r2SCAN gives HfTi3O8 (space group P-1) a mean Bader charge (Hf) of 2.72 e, a mean Bader charge (Ti) of 2.35 e and a mean Bader charge (O) of -1.22 e.
r2SCAN gives BaPd5Ga2 (space group Immm) a mean Bader charge (Ba) of 1.28 e, a mean Bader charge (Pd) of -0.45 e and a mean Bader charge (Ga) of 0.47 e.
r2SCAN predicts that YPd2Ga4 (space group Pnma) has a mean Bader charge (Y) of 1.66 e, a mean Bader charge (Pd) of -1.06 e and a mean Bader charge (Ga) of 0.12 e.
r2SCAN gives ScTiAs (space group P4/nmm) a mean Bader charge (Sc) of 1.44 e, a mean Bader charge (Ti) of 0.64 e and a mean Bader charge (As) of -2.08 e.
r2SCAN predicts that La3Pd4Al2 (space group C2/m) has a mean Bader charge (La) of 1.41 e, a mean Bader charge (Pd) of -1.54 e and a mean Bader charge (Al) of 0.96 e.
r2SCAN gives CrNiP (space group P-62m) a mean Bader charge (Cr) of 1.02 e, a mean Bader charge (Ni) of -0.05 e and a mean Bader charge (P) of -0.97 e.
r2SCAN predicts that RhAg3Zn4 (space group P4/mmm) has a mean Bader charge (Rh) of -0.58 e, a mean Bader charge (Ag) of -0.27 e and a mean Bader charge (Zn) of 0.35 e.
r²SCAN+rVV10 predicts that C22H24CoN4O8 (space group P-1) has a mean Bader charge (N) of -1.34 e, a mean Bader charge (H) of 0.26 e, a mean Bader charge (Co) of 1.42 e, a mean Bader charge (C) of 0.35 e and a mean Bader charge (O) of -1.27 e.
r2SCAN predicts that Ag6InAl (space group P4/mmm) has a mean Bader charge (Ag) of -0.24 e, a mean Bader charge (In) of 0.44 e and a mean Bader charge (Al) of 1.01 e.
r2SCAN predicts that NiPd3Ge2 (space group Ibam) has a mean Bader charge (Ni) of -0.04 e, a mean Bader charge (Pd) of -0.22 e and a mean Bader charge (Ge) of 0.35 e.
r2SCAN predicts that PaCrAl (space group C2/m) has a mean Bader charge (Pa) of 0.75 e, a mean Bader charge (Cr) of -0.82 e and a mean Bader charge (Al) of 0.08 e.
r²SCAN+rVV10 predicts that C38H30S2 (space group P-1) has a mean Bader charge (C) of -0.04 e, a mean Bader charge (H) of 0.03 e and a mean Bader charge (S) of 0.25 e.